Simulation summary

| Compound | Symmetry | Case | Method | Remark | Substitution energy [eV] |
|---|---|---|---|---|---|
| GaAgP₂Se₆ | P3̄1c | Cd on the Ga site, sublattice concentration 1/4 | SevenNet-l3i5+D3(BJ) (machine-learned potential) | - | 0.14 |
| Al₃Ag₂Sr | P6/mmm | Cu on the Ag site, sublattice concentration 1/12 | LDA | doubtful: it includes the strain energy of another functional's geometry | 0.19 |
| PtBi2Se | R-3m | Cl substituting for Se, 1 in 7 | PET-OMat-S (machine-learned potential) | - | -1.06 |
| 2H-zinc(II) selenide | - | Zr on the Zn site, sublattice concentration 1/24 | r2SCAN+D3(BJ)-ATM | - | 1.03 |
| Sn₂CuAu | P1̄ | As on the Sn site (site 3 of 3), sublattice concentration 1/12 | PET-OMat-S (machine-learned potential) | doubtful | 0.64 |
| Mo₂TiS₆ | Cm | Sb on the Mo site (site 2 of 2), sublattice concentration 1/6 | LDA | doubtful: it includes the strain energy of another functional's geometry | 4.30 |
| Sn₄MgSe₅ | C2/m | Ge on the Sn site (site 2 of 2), sublattice concentration 1/12 | PBEsol | - | 0.50 |
| Al₂Nb₃C | P4₁32 | Zn on the Al site, sublattice concentration 1/8 | PET-OMAD-S (machine-learned potential) | - | 0.33 |
| ordered RhNiAs₀.₅P₀.₅ | P4mm | Bi on the As site, sublattice concentration 1/4 | r2SCAN | - | 2.24 |
| Cu2SO5 | C2/m | P substituting for O (site 3 of 4), 1 in 20 | r2SCAN+D3(BJ)-ATM | doubtful: it includes the strain energy of another functional's geometry | 3.20 |
| NaFeSO4F | P-1 | Se substituting for O (site 4 of 4), 1 in 16 | HSE06 | doubtful: it includes the strain energy of another functional's geometry | 3.63 |
| Cr | Im-3m | V substituting for Cr, 1 in 32 | PET-OMat-S (machine-learned potential) | - | -0.28 |